Within r²SCAN, the (0001) face of K<sub>2</sub>Nb<sub>3</sub>O<sub>6</sub> (space group P6<sub>3</sub>/mcm, No. 193) (slab: large) is found to have a r2SCAN-calculated adsorption energy E<sub>ads</sub> for CO of -0.31 eV.

Within r²SCAN, the (001) surface of Li7Hf14N18 (space group C2/m) is found to have a r2SCAN-calculated adsorption energy E<sub>ads</sub> for CO of -0.47 eV.

The (110) face of Ni<sub>2</sub>GaAl (space group Fm-3m, No. 225) was studied in r²SCAN, where its r2SCAN-calculated adsorption energy E<sub>ads</sub> for CO equals -1.25 eV.

Within r²SCAN, NiIrSi<sub>4</sub> (space group Aea2, No. 41) (remark: −1.33 eV on another face) is found to have a r2SCAN-calculated adsorption energy E<sub>ads</sub> for CO of -1.04 eV.

Within r²SCAN, the (110) surface of HfZrCN (space group P4/mmm) (slab: large) is found to have a r2SCAN-calculated adsorption energy E<sub>ads</sub> for CO of -0.94 eV.

Ca<sub>3</sub>Pd<sub>4</sub>Sn<sub>13</sub> (space group Pm-3n, No. 223) (slab: large) was studied in r²SCAN, where its r2SCAN-calculated adsorption energy E<sub>ads</sub> for CO equals -0.92 eV.

The (001) face of NaIr<sub>2</sub>Si<sub>2</sub> (space group I4/mmm, No. 139) (slab: large) was studied in r²SCAN, where its r2SCAN-calculated adsorption energy E<sub>ads</sub> for CO equals -0.28 eV.

Within r²SCAN, the (0001) face of Ta<sub>3</sub>In<sub>2</sub>C<sub>2</sub> (space group P6<sub>3</sub>/mmc, No. 194) (slab: large) is found to have a r2SCAN-calculated adsorption energy E<sub>ads</sub> for CO of -0.25 eV.